DFT results

Q: What does LDA give for 1T-HfS2 (space group P-3m1) (-1% biaxial strain in the (0001) plane)?
A: The ΔE vs. the undeformed cell is 2.662 meV/atom and the average in-plane stress (tensile positive) is -1.857 GPa.

Task: estimate the PBEsol result for In5GaSb6 (space group Pm) (+2.4% uniaxial strain along [010], other dimensions held) (remark: doubtful).
Answer: ΔE vs. the undeformed cell 4.359 meV/atom

Q: What does SevenNet-0 (machine-learned potential) give for Hf2Zr5N7 (space group R-3m) (-2.25% biaxial strain in the (0001) plane, other dimensions held)?
A: The ΔE vs. the undeformed cell is 23.67 meV/atom and the average in-plane stress (tensile positive) is -14.67 GPa.

Task: estimate the r²SCAN result for SrCaHf₂O₆ (space group I4̄2m) ((001) in-plane biaxial strain of -2.4%).
Answer: ΔE vs. the undeformed cell 15.96 meV/atom and average in-plane stress (tensile positive) -8.315 GPa

Q: What does PET-OMat-S (machine-learned potential) give for Ta2TiVC4 (space group Pmmm) (+1.6% biaxial strain in the (010) plane)?
A: The ΔE vs. the undeformed cell is 10.59 meV/atom and the average in-plane stress (tensile positive) is 9.665 GPa.

Q: What does MACE-MPA-0 (machine-learned potential) give for BaSrZr₂O₆ (space group Amm2) (uniaxially strained by -1.5% along [010])?
A: The ΔE vs. the undeformed cell is 2.184 meV/atom and the applied uniaxial stress (σ > 0 for tension) is -3.092 GPa.

Task: estimate the SevenNet-0 (machine-learned potential) result for a freestanding sheet of Sb₂Se₂Te (+1.6% in-plane biaxial strain).
Answer: ΔE vs. the undeformed cell 2.730 meV/atom and average in-plane stress σ2D (+ tensile, − compressive) 0.895 N/m

Task: estimate the PBE result for NbP (space group I41md) (+1% biaxial strain in the (001) plane).
Answer: ΔE vs. the undeformed cell 3.138 meV/atom and average in-plane stress (tensile positive) 3.171 GPa

Task: estimate the PET-OMAD-S (machine-learned potential) result for InGaO₃ (space group Cm) (uniaxially strained by -3% along [010]).
Answer: ΔE vs. the undeformed cell 7.764 meV/atom and applied uniaxial stress (σ > 0 for tension) -6.944 GPa

Q: What does PBEsol give for Y₆ScAlN₈ (space group P2/m) (uniaxially strained by +1% along [100])?
A: The ΔE vs. the undeformed cell is 1.026 meV/atom and the applied uniaxial stress (σ > 0 for tension) is 2.575 GPa.

Q: What does PBEsol give for Sn₄Ge₉Si₃ (space group P3m1) (uniaxially strained by +1.5% along [0001])?
A: The ΔE vs. the undeformed cell is 2.119 meV/atom and the applied uniaxial stress (σ > 0 for tension) is 1.878 GPa.

Task: estimate the PET-OMat-S (machine-learned potential) result for TiVO₄ (space group P2₁/c) (-2.4% axial strain along [100] at fixed cross-section).
Answer: ΔE vs. the undeformed cell 6.425 meV/atom and applied uniaxial stress (σ > 0 for tension) -8.298 GPa

Q: What does CHGNet 0.3.0 (machine-learned potential) give for CoVO₄ (space group Cmmm) ((010) in-plane biaxial strain of +0.5%)?
A: The ΔE vs. the undeformed cell is 0.382 meV/atom and the average in-plane stress (tensile positive) is 1.248 GPa.

Task: estimate the MACE-MPA-0 (machine-learned potential) result for Na₂LiSbO₄ (space group P6̄m2) ((0001) in-plane biaxial strain of -1%).
Answer: ΔE vs. the undeformed cell 1.478 meV/atom and average in-plane stress (tensile positive) -1.814 GPa

Task: estimate the rigid-ion Morse (force field) result for Mg₂Zn₃O₅ (space group Cm) (+2.4% equibiaxial strain in (001), other strain components zero).
Answer: ΔE vs. the undeformed cell 12.01 meV/atom and average in-plane stress (tensile positive) 6.434 GPa

Task: estimate the LDA result for Cd3Se2Te (space group P3m1) (+2% biaxial strain in the (0001) plane).
Answer: ΔE vs. the undeformed cell 5.967 meV/atom and average in-plane stress (tensile positive) 1.609 GPa

Q: What does PET-OMat-S+D3(BJ) (machine-learned potential) give for KCoO₂ (space group Cmme) ((001) in-plane biaxial strain of +2%)?
A: The ΔE vs. the undeformed cell is 6.529 meV/atom and the average in-plane stress (tensile positive) is 3.584 GPa.

Q: What does MACE-MPA-0 (machine-learned potential) give for Na₄Ag₄Se₂TeS (space group I4mm) (uniaxially strained by +0.8% along [100])?
A: The ΔE vs. the undeformed cell is 0.127 meV/atom and the applied uniaxial stress (σ > 0 for tension) is 0.222 GPa.

Q: What does PBE give for Zn₇S₄Se₃ (space group R3m) ((0001) in-plane biaxial strain of -0.75%)?
A: The ΔE vs. the undeformed cell is 1.009 meV/atom and the average in-plane stress (tensile positive) is -0.985 GPa.

Q: What does PBEsol give for Si₇Ge (space group P4̄3m) ((001) in-plane biaxial strain of -2.4%)?
A: The ΔE vs. the undeformed cell is 12.57 meV/atom and the average in-plane stress (tensile positive) is -4.229 GPa.

Task: estimate the CHGNet 0.3.0 (machine-learned potential) result for WMo₂ (space group Fmmm) ((100) in-plane biaxial strain of -2%).
Answer: ΔE vs. the undeformed cell 10.08 meV/atom and average in-plane stress (tensile positive) -5.055 GPa

Q: What does PBEsol give for InAlO₃ (space group R3c) (+2% axial strain along [11̄00] at fixed cross-section)?
A: The ΔE vs. the undeformed cell is 4.404 meV/atom and the applied uniaxial stress (σ > 0 for tension) is 7.094 GPa.

Task: estimate the r²SCAN result for zinc-blende cadmium(II) selenide ([001], [110] shear strain component = +2.25%).
Answer: ΔE vs. the undeformed cell 1.034 meV/atom and shear stress σs 0.512 GPa

Q: What does PBE give for PdCo₂NiO₄ (space group P2/m) (-2.25% equibiaxial strain in (100), other strain components zero)?
A: The ΔE vs. the undeformed cell is 18.60 meV/atom and the average in-plane stress (tensile positive) is -13.51 GPa.

Task: estimate the MACE-MPA-0+D3(BJ) (machine-learned potential) result for MoTeSe (space group R3m) ((0001) in-plane biaxial strain of +3%).
Answer: ΔE vs. the undeformed cell 17.47 meV/atom and average in-plane stress (tensile positive) 4.195 GPa

Task: estimate the SevenNet-0 (machine-learned potential) result for Ca₃Zr₃Sn₂C₂ (space group P4̄m2) ((100) in-plane biaxial strain of +0.5%).
Answer: ΔE vs. the undeformed cell 0.454 meV/atom and average in-plane stress (tensile positive) 0.676 GPa

Task: estimate the PBE result for CuPt-ordered InGaAs₂ ((0001) in-plane biaxial strain of +0.5%).
Answer: ΔE vs. the undeformed cell 0.476 meV/atom and average in-plane stress (tensile positive) 0.567 GPa

Task: estimate the PBE+D3(BJ) result for tungsten disulphide (space group P6₃/mmc) (+2% equibiaxial strain in (0001), other strain components zero).
Answer: ΔE vs. the undeformed cell 12.77 meV/atom and average in-plane stress (tensile positive) 5.638 GPa

Task: estimate the optB88-vdW result for CsRbClI (space group P4mm) (-3.6% equibiaxial strain in (001), other strain components zero).
Answer: ΔE vs. the undeformed cell 16.74 meV/atom and average in-plane stress (tensile positive) -1.738 GPa

Q: What does PET-MAD-S 1.6 (machine-learned potential) give for CsCl-type TiZn (+1.6% equibiaxial strain in (001), other strain components zero)?
A: The ΔE vs. the undeformed cell is 5.490 meV/atom and the average in-plane stress (tensile positive) is 3.494 GPa.

Task: estimate the LDA result for rutile germanium oxide ([100], [001] shear strain component = +4.5%).
Answer: ΔE vs. the undeformed cell 8.270 meV/atom and shear stress σs 6.226 GPa

Q: What does PET-OMAD-S (machine-learned potential) give for Zr₃NbC₄ (space group R3̄m) ((0001) in-plane biaxial strain of +0.5%)?
A: The ΔE vs. the undeformed cell is 0.815 meV/atom and the average in-plane stress (tensile positive) is 2.123 GPa.